Calculated properties

Compound	Space group	Functional	Atomic volume [A^3/atom]
AgSnTlS3	Cmcm	PET-OMAD-S (machine-learned potential)	22.7